Computed values

Calculations on the V_W–He complex in tetragonal tungsten silicide (space group I4/mmm, tetragonal) with r²SCAN+rVV10 on rescaled r²SCAN geometries (remark: not checked against measurements) yield a log₁₀(N_vac/N_host) for a trapped He fraction of 0.5 at T = 100 °C of -61.8, a log₁₀(N_vac/N_host) for a trapped He fraction of 0.5 at T = 400 °C of -34.4 and a log₁₀(N_vac/N_host) for a trapped He fraction of 0.5 at T = 800 °C of -21.8.
Calculations on an ordered monolayer of the sulfonic acid C12H26O3S (R-SO3H → RSO3* + ½ H2, R = dodecyl) on unmodified iridium (111) (packing density 4.49 molecules/nm², 2 per supercell) with BEEF-vdW on rev-vdW-DF2 geometries (remark: not checked against measurements) yield a Φ_bare of 5.72 eV.
With DD-r²SCAN, we obtain for the point defect Re_{In} in zincblende indium monophosphide (total magnetic moment 1 μB for q = +1 and 0 μB for q = 0) (remark: from an extrapolated curve; such barriers missed their lab check, and real ones can be far lower) a hole capture barrier Eb (classical, CCD, initial charge state q = 0) of 0.74 eV.
With r2SCAN, we obtain for interstitial S in NbAl3 (space group I4/mmm) (most stable site, S next to 3 Al and 2 Nb, S taken from S2 gas) (remark: not checked against measurements) an E_sol (no ZPE) of 3.25 eV and a dissolution energy including zero-point vibrational energy of 3.31 eV.
With ωB97M-V//ωB97X-D3(BJ), we obtain for an intermediate complex in the ligand exchange Ti(CH₃)Cl₃ + AlI₃ → Ti(CH₃)Cl₂I + AlClI₂ in the gas phase (singlet state, after bond formation but before bond cleavage) (remark: not checked against measurements) an enthalpy at 298 K with respect to the infinitely separated reactants of -57.6 kJ/mol.
With harmonic transition-state theory on r²SCAN+rVV10//rev-vdW-DF2, we obtain for H abstraction from HCOOH* forming HCOO* and H* on Rh(111) functionalized with 1.9 acac per nm² (1.57 nm² cell, acac: acetylacetonate) (remark: the same calculation in rev-vdW-DF2 missed its lab check on clean surfaces' barriers; any barrier to entering the layer is left out; the slab's lower magnetic state isn't used) a log10 of the reactive sticking coefficient at 300 °C, neglecting site blocking by the layer of 0.0.
Calculations on the point defect Co_{Al} in α-aluminum(III) oxide (μ_tot(q = 0) = 2 μB, μ_tot(q = -1) = 3 μB, q = 0 in a metastable atomic configuration) with DD-r²SCAN (remark: a lower electronic state was found; such barriers missed their lab check, and real ones can be far lower) yield a Marcus-theory energy barrier to hole capture, initial charge -1 of 0.52 eV.
Calculations on a Zn atom (bonded to 4 O at 1.91 to 2.01 Å) in amorphous oxide of Ga and Zn in the atomic ratio 1:1 (quenched, defect-free, sample ID 3) with r2SCAN (remark: such values missed their lab check; a learned potential made the glass) yield a C_Q (e²qQ/h) of ⁶⁷Zn of -12.8 MHz and a η (EFG) of 0.35.
With r²SCAN+rVV10, we obtain for the band of the Hf-N stretch of NH2 bonded to Hf (mixed with the antisymmetric Al-N stretch of NH bonded to three Al; one mode per cell) at the reacting site before the step N-H* + N-Hf(NH2)3* → (N)2Hf(NH2)2* + NH3 (earlier: HfCl4 binds at N-H and loses Cl as HCl, then NH3 replaces the grafted group's Cl with NH2, releasing HCl (three times)) on (10-10) face of AlN whose topmost Al atoms each carry one NH₂ and whose topmost N atoms each carry one H (in-plane cell area of 0.9 nm²) (remark: less sure, as it couples to atoms that were held) a band composition (share of the assigned motion) of 31 %.
With HSE06, we obtain for the point defect V_{Cu} in cuprite red copper oxide (μ_tot(q = 0) = 1 μB, μ_tot(q = -1) = 0 μB, q = 0 in a metastable atomic configuration) (remark: such values missed their lab check) a Franck–Condon relaxation energy in charge state 0 after a vertical transition from charge state -1 of 0.07 eV, a Huang–Rhys factor in charge state 0, starting from the geometry of charge state -1 of 3.9, an effective phonon frequency ħΩ for charge state 0 in the 0/-1 configuration coordinate diagram of 12 meV, a Franck–Condon relaxation energy in charge state -1 after a vertical transition from charge state 0 of 0.08 eV, a Huang–Rhys factor in charge state -1, starting from the geometry of charge state 0 of 4.7 and an effective phonon frequency ħΩ for charge state -1 in the 0/-1 configuration coordinate diagram of 12 meV.
Calculations on the Ga_{Si}-F_{C} complex in 4H-carborundum (4H polytype, charge 0, on the Si site with 4 C at 1.89 to 1.90 Å and the C site with 4 Si at 1.89 Å, atom: Ga with 3 C at 1.94 to 1.95 Å and 1 F at 2.07 Å, part of the defect) with r²SCAN ΔSCF (remark: such values missed their lab check, which had only other elements) yield a Ga 2p binding energy minus that of gallium substituting for silicon in charge state -1 of 1.27 eV, an initial-state component of the Ga 2p XPS chemical shift, referenced to gallium substituting for silicon in the -1 charge state of 1.19 eV and a Ga 2p XPS shift due to final-state effects (referenced to gallium substituting for silicon in the -1 charge state) of 0.08 eV.
With HSE06 ΔSCF on r²SCAN geometries, we obtain for a Ga atom (neighbours O at 1.87, 1.88, 1.91, 1.92 and 2.03 Å; nearest metal Ga at 2.81 Å) in amorphous oxide of Ga and Zn in the atomic ratio 5:1 (quenched, defect-free, sample ID 4) (remark: not checked against measurements; a learned potential made the glass) a Ga 2p core-level shift (CLS) from the mean Ga binding energy in the pristine film of -0.29 eV.